Simulation summary

crystal	space group	case	theory	remark	result
rhombohedral Pb2ZrTiO6	R3m	Pt-on-Pb substitution (Pt_Pb), 3a site, 9-fold coordinated by O, average neighbour distance 2.77 Å, at the chemical potentials giving the lowest formation energy, μ_Pt = 0 eV and μ_Pb = -1.32 eV referenced to the elements	r2SCAN with HSE06 band edges	not checked against measurements	formation energy in the +4 charge state with the Fermi level at the valence band maximum -1.04 eV; formation energy in the +3 charge state with the Fermi level at the valence band maximum -0.70 eV; formation energy in the +2 charge state with the Fermi level at the valence band maximum -0.19 eV; formation energy in the +1 charge state with the Fermi level at the valence band maximum 0.63 eV; formation energy in the 0 charge state with the Fermi level at the valence band maximum 1.41 eV; formation energy ΔEf with the Fermi level at the center of the bandgap 1.41 eV
monoclinic ordered Sc0.125Al0.875N	Cm	Ca-on-Sc substitution (Ca_Sc), alloy with ordered site occupancies, growth conditions best suited to forming the defect, μ_Ca − μ_Ca(elemental) = -1.15 eV, μ_Sc − μ_Sc(elemental) = -3.33 eV	r2SCAN with HSE06 band edges + a polaron self-interaction correction	the host itself is unstable; the chemical potentials are unsure; not checked against measurements	formation energy in the 0 charge state with the Fermi level at the valence band maximum 2.17 eV
rhombohedral Sb2Te3	-	Pb-on-Sb substitution (Pb_Sb), optimal growth conditions for doping, Pb at -0.97 eV and Sb at -0.33 eV on a chemical-potential scale where the pure elements are 0	r2SCAN+rVV10 with HSE06 band edges	an unsure finite-size correction; not checked against measurements	formation energy in the -1 charge state with the Fermi level at the valence band maximum 0.11 eV; formation energy ΔEf with the Fermi level at the center of the bandgap -0.10 eV
rhombohedral Bi2Te3	-	Sr-on-Bi substitution (Sr_Bi), optimal growth conditions for doping, Sr at -4.04 eV and Bi at -0.67 eV on a chemical-potential scale where the pure elements are 0	r2SCAN+rVV10 with HSE06 band edges	not checked against measurements	formation energy in the -1 charge state with the Fermi level at the valence band maximum 0.93 eV; formation energy ΔEf with the Fermi level at the center of the bandgap 0.51 eV
1T-HfS2	-	B-on-S substitution (B_S), optimal growth conditions for doping, B at -0.16 eV and S at -1.23 eV on a chemical-potential scale where the pure elements are 0	r2SCAN+rVV10 with HSE06 band edges	not converged with the cell's size; not checked against measurements	formation energy in the +4 charge state with the Fermi level at the valence band maximum 0.79 eV
triclinic ordered GeSe0.75S0.25	P-1	P interstitial defect (P_i), chemically ordered alloy, growth conditions giving the lowest formation energy, Δμ(P) = -0.09 eV with respect to elemental P	r2SCAN+rVV10 with HSE06 band edges	a lower state may be missing; not checked against measurements	formation energy in the +3 charge state with the Fermi level at the valence band maximum 1.39 eV; formation energy in the +2 charge state with the Fermi level at the valence band maximum 1.46 eV; formation energy in the +1 charge state with the Fermi level at the valence band maximum 1.64 eV; formation energy in the 0 charge state with the Fermi level at the valence band maximum 1.79 eV; formation energy in the -1 charge state with the Fermi level at the valence band maximum 1.83 eV; formation energy in the -3 charge state with the Fermi level at the valence band maximum 5.60 eV
cubic ordered Mg0.75Cd0.25Te	P-43m	Ta interstitial defect (Ta_i), ordered alloy, chemical potentials referenced to the elemental phases	DFT-HSE06	a lower state may be missing; a hybrid suits this metal reservoir poorly; not checked against measurements	formation energy in the -1 charge state with the Fermi level at the valence band maximum 7.74 eV
B-Nb2O5	C2/c	Ag interstitial defect (Ag_i), dopant-favourable growth limit, μ_Ag − μ_Ag(elemental) = 0 eV	r2SCAN with HSE06 band edges	a lower state may be missing; not checked against measurements	formation energy in the +3 charge state with the Fermi level at the valence band maximum -3.82 eV; formation energy in the +2 charge state with the Fermi level at the valence band maximum -2.44 eV; formation energy in the +1 charge state with the Fermi level at the valence band maximum -0.96 eV; formation energy ΔEf with the Fermi level at the center of the bandgap 1.07 eV
cubic ZnS	-	K on Zn's site, in the growth that favours it most, with chemical potentials relative to the elements of -2.12 eV for K and -1.79 eV for Zn	r2SCAN with HSE06 band edges	not converged with the cell's size; not checked against measurements	formation energy in the +1 charge state with the Fermi level at the valence band maximum 2.33 eV; formation energy in the -1 charge state with the Fermi level at the valence band maximum 3.63 eV; formation energy ΔEf with the Fermi level at the center of the bandgap 1.94 eV
tetragonal ordered In0.5Al0.5P	P-4m2	Co-on-Al substitution (Co_Al), optimal growth conditions for doping, Co at -0.38 eV and Al at -0.83 eV on a chemical-potential scale where the pure elements are 0	r2SCAN with HSE06 band edges	not converged with the cell's size; not checked against measurements	formation energy in the +1 charge state with the Fermi level at the valence band maximum 1.77 eV
tetragonal perovskite BaTiO3	-	Ag-on-Ti substitution (Ag_Ti), using elemental reference phases for the atomic chemical potentials	DFT-HSE06	the perfect host is probably unstable at 0 K; a hybrid suits this metal reservoir poorly; not checked against measurements	formation energy in the -3 charge state with the Fermi level at the valence band maximum 15.24 eV
monoclinic BiSbTe3	P2/m	Cu-on-Sb substitution (Cu_Sb), alloy with ordered site occupancies, growth conditions best suited to forming the defect, μ_Cu − μ_Cu(elemental) = -0.14 eV, μ_Sb − μ_Sb(elemental) = -0.33 eV	r2SCAN+rVV10 with HSE06 band edges	an unsure finite-size correction; not checked against measurements	formation energy in the -2 charge state with the Fermi level at the valence band maximum 0.85 eV; formation energy ΔEf with the Fermi level at the center of the bandgap 0.25 eV
quartz-type GeO2	-	Ru-on-Ge substitution (Ru_Ge), using elemental reference phases for the atomic chemical potentials	DFT-HSE06	not converged with the cell's size; a hybrid suits this metal reservoir poorly; not checked against measurements	formation energy in the +3 charge state with the Fermi level at the valence band maximum 0.02 eV
monoclinic WO3	P2_1/c	Ru interstitial defect (Ru_i), using elemental reference phases for the atomic chemical potentials	DFT-HSE06	a lower state may be missing; a hybrid suits this metal reservoir poorly; not checked against measurements	formation energy in the +1 charge state with the Fermi level at the valence band maximum -0.61 eV
α-Si3N4	P31c	Sn-on-Si substitution (Sn_Si), Wyckoff 6c, CN = 4 (N), d_avg = 1.74 Å, growth conditions minimizing the formation energy, with μ_Sn − μ_Sn(element) = 0 eV and μ_Si − μ_Si(element) = -1.6 eV	r2SCAN with HSE06 band edges	not converged with the cell's size; an unsure finite-size correction; not checked against measurements	formation energy in the -3 charge state with the Fermi level at the valence band maximum 18.46 eV; formation energy in the -4 charge state with the Fermi level at the valence band maximum 24.22 eV
rhombohedral perovskite LaAlO3	-	W interstitial defect (W_i), dopant-favourable growth limit, μ_W − μ_W(elemental) = 0 eV	r2SCAN with HSE06 band edges	a lower state may be missing; an unsure finite-size correction; not checked against measurements	formation energy in the +4 charge state with the Fermi level at the valence band maximum -1.73 eV
bixbyite Dy2O3	-	Ti interstitial defect (Ti_i), using elemental reference phases for the atomic chemical potentials	DFT-HSE06	a lower state may be missing; not converged with the cell's size; a hybrid suits this metal reservoir poorly; the guest's 4f shell is frozen; not checked against measurements	formation energy in the -1 charge state with the Fermi level at the valence band maximum 9.16 eV
cubic ordered Ga0.75Al0.25P	P-43m	C-on-Ga substitution (C_Ga), alloy with ordered site occupancies, growth conditions best suited to forming the defect, μ_C − μ_C(elemental) = 0 eV, μ_Ga − μ_Ga(elemental) = -1.05 eV	r2SCAN with HSE06 band edges	not checked against measurements	formation energy in the +1 charge state with the Fermi level at the valence band maximum 2.51 eV; formation energy in the 0 charge state with the Fermi level at the valence band maximum 3.90 eV; formation energy in the -1 charge state with the Fermi level at the valence band maximum 5.43 eV; formation energy ΔEf with the Fermi level at the center of the bandgap 3.65 eV
w-InN	-	Pt-on-In substitution (Pt_In), using elemental reference phases for the atomic chemical potentials	DFT-HSE06	an unsure finite-size correction; a hybrid suits this metal reservoir poorly; not checked against measurements	formation energy in the +1 charge state with the Fermi level at the valence band maximum 3.32 eV
hexagonal MoTe2	-	Na interstitial defect (Na_i), dopant-favourable growth limit, μ_Na − μ_Na(elemental) = -1.51 eV	r2SCAN+rVV10 with HSE06 band edges + a hydrogenic model with r2SCAN's band mass	a lower state may be missing; not checked against measurements	formation energy in the 0 charge state with the Fermi level at the valence band maximum 1.94 eV
ordered Hf0.5Zr0.5O2	P-1	Rh-on-Hf substitution (Rh_Hf), alloy with ordered site occupancies, growth conditions best suited to forming the defect, μ_Rh − μ_Rh(elemental) = -0.32 eV, μ_Hf − μ_Hf(elemental) = -8.85 eV	r2SCAN with HSE06 band edges	not checked against measurements	formation energy in the +2 charge state with the Fermi level at the valence band maximum -0.13 eV; formation energy in the +1 charge state with the Fermi level at the valence band maximum 0.49 eV; formation energy in the 0 charge state with the Fermi level at the valence band maximum 1.72 eV; formation energy in the -1 charge state with the Fermi level at the valence band maximum 3.69 eV; formation energy in the -2 charge state with the Fermi level at the valence band maximum 7.80 eV; formation energy in the -3 charge state with the Fermi level at the valence band maximum 11.79 eV
monoclinic B4C	Cm	Si interstitial defect (Si_i), dopant-favourable growth limit, μ_Si − μ_Si(elemental) = -0.08 eV	r2SCAN with HSE06 band edges	a lower state may be missing; not checked against measurements	formation energy in the -3 charge state with the Fermi level at the valence band maximum 15.69 eV
cubic ordered Ga0.25Al0.75P	P-43m	Gd-on-Ga substitution (Gd_Ga), alloy with ordered site occupancies, growth conditions best suited to forming the defect, μ_Gd − μ_Gd(elemental) = -2.64 eV, μ_Ga − μ_Ga(elemental) = 0 eV	r2SCAN with HSE06 band edges	not converged with the cell's size; the guest's 4f shell is frozen; not checked against measurements	formation energy in the 0 charge state with the Fermi level at the valence band maximum 2.31 eV; formation energy ΔEf with the Fermi level at the center of the bandgap 2.31 eV
MgAl2O4 spinel	Fd-3m	interstitial Au, with the pure elements as reservoirs	DFT-HSE06	a lower state may be missing; not checked against measurements	formation energy in the -1 charge state with the Fermi level at the valence band maximum 15.16 eV
tetragonal ordered Mg0.5Zn0.5Se	P-4m2	Gd-on-Zn substitution (Gd_Zn), ordered alloy, μ(Gd) = 0 eV, μ(Zn) = 0 eV, with μ = 0 for each pure element	r2SCAN+rVV10 with HSE06 band edges	the guest's 4f shell is frozen; not checked against measurements	formation energy in the +1 charge state with the Fermi level at the valence band maximum -3.60 eV; formation energy in the -1 charge state with the Fermi level at the valence band maximum 2.32 eV; formation energy ΔEf with the Fermi level at the center of the bandgap -2.13 eV
monoclinic Al7BN8	Cm	Ta interstitial defect (Ta_i), chemically ordered alloy, growth conditions giving the lowest formation energy, Δμ(Ta) = -0.86 eV with respect to elemental Ta	r2SCAN with HSE06 band edges	a lower state may be missing; the guest may have taken a host atom's site; the host itself is unstable; the chemical potentials are unsure; an unsure finite-size correction; not checked against measurements	formation energy in the +3 charge state with the Fermi level at the valence band maximum -3.29 eV; formation energy ΔEf with the Fermi level at the center of the bandgap 4.34 eV
wurtzite BeO	-	Ag interstitial defect (Ag_i), dopant-favourable growth limit, μ_Ag − μ_Ag(elemental) = 0 eV	r2SCAN with HSE06 band edges	a lower state may be missing; not checked against measurements	formation energy in the +1 charge state with the Fermi level at the valence band maximum 6.26 eV; formation energy ΔEf with the Fermi level at the center of the bandgap 11.04 eV
orthorhombic Si2CN4	Aea2	Pb-on-C substitution (Pb_C), growth conditions Δμ_Pb = 0 eV and Δμ_C = 0 eV, measured from the elemental solids or gases	r2SCAN with HSE06 band edges	a lower state may be missing; the host itself is unstable; the chemical potentials are unsure; not converged with the cell's size; an unsure finite-size correction; not checked against measurements	formation energy in the -4 charge state with the Fermi level at the valence band maximum 22.78 eV
zinc blende ZnSe	-	Cd-on-Zn substitution (Cd_Zn), optimal growth conditions for doping, Cd at -1.53 eV and Zn at -1.7 eV on a chemical-potential scale where the pure elements are 0	r2SCAN with HSE06 band edges	not checked against measurements	formation energy in the 0 charge state with the Fermi level at the valence band maximum 0.14 eV; formation energy ΔEf with the Fermi level at the center of the bandgap 0.14 eV
orthorhombic ordered Mg0.5Zn0.5O	Pmc2_1	Sn-on-Zn substitution (Sn_Zn), alloy with ordered site occupancies, growth conditions best suited to forming the defect, μ_Sn − μ_Sn(elemental) = 0 eV, μ_Zn − μ_Zn(elemental) = -0.43 eV	r2SCAN with HSE06 band edges	the host itself is unstable; the chemical potentials are unsure; not checked against measurements	formation energy in the +1 charge state with the Fermi level at the valence band maximum -1.30 eV; formation energy in the 0 charge state with the Fermi level at the valence band maximum 1.82 eV
A-La2O3	-	Pt interstitial defect (Pt_i), dopant-favourable growth limit, μ_Pt − μ_Pt(elemental) = 0 eV	r2SCAN with HSE06 band edges	a lower state may be missing; not checked against measurements	formation energy in the -1 charge state with the Fermi level at the valence band maximum 8.31 eV; formation energy ΔEf with the Fermi level at the center of the bandgap 3.89 eV
monoclinic As2Se3	C2/m	Cd-on-As substitution (Cd_As), 4i site, CN = 6 (Se), d_avg = 2.68 Å, optimal growth limit for incorporation, with μ_Cd − μ_Cd(elemental) = -1.45 eV and μ_As − μ_As(elemental) = -0.31 eV	r2SCAN+rVV10 with HSE06 band edges + a hydrogenic model with r2SCAN's band mass	not checked against measurements	formation energy in the 0 charge state with the Fermi level at the valence band maximum 0.73 eV